DFT results

gas-phase conversion of Ta(CH₃)₃Cl₂ to Ta(SiH₃)(CH₃)₃Cl via silylation by Si₂H₆ with release of SiH₃Cl by ωB97M-V//ωB97X-D3(BJ) => Eckart-barrier tunneling enhancement factor at the highest saddle point at 100 °C 1.1, Eckart-barrier tunneling enhancement factor at the highest saddle point at 200 °C 1.1, Eckart-barrier tunneling enhancement factor at the highest saddle point at 300 °C 1, Eckart-barrier tunneling enhancement factor at the highest saddle point at 400 °C 1
single Mn atom on freestanding monolayer 1H-WS₂ with an O_S substitutional defect in the upper face, where the adatom comes to rest from above, 2D periodic sheet model with 81 atoms by r²SCAN+rVV10 => HOMO level, with the atom-side vacuum level as zero -4.07 eV, LUMO level, with the atom-side vacuum level as zero -3.93 eV
H₃PO₄-mediated Si–O bond hydrolysis in Si(OSiH₃)(OH)₂–OSiH₃ (SiO₂ cluster model) in water, 3 extra explicit H2O, [etchant] = 1 M, associative pathway by LC-ωPBE-D3(BJ)/SMD//B3LYP-D4 (remark: this method missed its lab check; the change with temperature is unreliable) => log10 k (Eyring, per bond, k in s⁻¹, 80 °C, 1 M etchant) -1.4, log10 k (Eyring, per bond, k in s⁻¹, 160 °C, 1 M etchant) -1.1
bare (101̄0)-oriented β-Si₃N₄ surface, Cl atom (bonded to Si of the surface) of reacted AlMe2Cl (split into CH3Al (on N), CH3 (on Si) and Cl (on Si)), surface coverage 0.76 nm⁻² by r²SCAN on r²SCAN+rVV10 geometries (remark: other products may be lower) => Bader charge on Cl in the ground state -0.77 e, q_Bader(Cl) with the core hole (hole charge included) 0.02 e, change in adsorbate Bader electron population from the ground state to the core-hole state (overestimates electron transfer) 0.20
Hf₀.₅Zr₀.₅O₂ (polar orthorhombic Pca2₁) doped with Al on 6.25% of the cation sublattice and charge-balanced by vacancies on 1.56% of O sites, biaxially strained (+1%) (001) film, one Hf₁₅Zr₁₅Al₂O₆₃ special quasi-random supercell, monodomain state, direction 1 the long axis and direction 3 the polar axis, with P measured from fluorite by DFT (PBEsol) (remark: not checked against measurements) => effective d33 of a film clamped by its substrate, along the film normal -4.17 pm/V
amorphous mixed oxide of indium, gallium and zinc in the atomic proportions 2:1:2, O atom (bonded to 2 In and 2 Zn; 3.67 Å from the defect) (the lower in shift of 2 such) at interstitial H (charge -1; as H on metal; nearest metals Zn at 1.6 Å, In at 2.0 Å, Zn at 2.8 Å, Zn at 3.5 Å and Zn at 3.6 Å) by DFT (r2SCAN) (remark: not checked against measurements; a learned potential made the glass; usually not the lowest form at this charge; without the cell's charged background, about 0.2 eV higher per unit of positive charge; with the core hole its sign may differ) => O 1s binding energy shift in the initial-state approximation, relative to the O mean in the pristine film 0.12 eV, O 1s BE shift (initial state only, same atom, defective minus pristine) 0.04 eV
incorporated water (one molecule, as H2O or two hydroxyls) in amorphous In-Ga-Zn-O with [In]:[Ga]:[Zn] = 4:1:1, at a site beside a void where it rests at charge 0 as two hydroxyls, with O bonded to Zn at 2.08 Å, In at 2.26 Å, In at 2.26 Å, and O bonded to In at 2.09 Å, In at 2.17 Å by HSE06 (relaxed in HSE06) (remark: a learned potential made the glass; not checked against measurements, and a related check on crystals missed; one site in one model) => E(2 OH) − E(intact molecule) -0.43 eV
amorphous indium-zinc oxide (1:3 In:Zn), In atom (with a share of the trapped electrons; neighbours O at 2.12, 2.24, 2.31, 2.33 and 2.33 Å; nearest metal Zn at 2.84 Å; 2.01 Å from the defect) at an O vacancy (charge 0; the missing O was bonded to 3 In and 1 Zn; nearest metals In at 2.0 Å, In at 2.0 Å, In at 2.7 Å, Zn at 2.7 Å and Zn at 2.9 Å) by LAK ΔSCF on r²SCAN geometries (remark: not checked against measurements; a learned potential made the glass; it may ionize in a larger cell) => In 3d core-level binding energy shift relative to the In average in the defect-free film -0.51 eV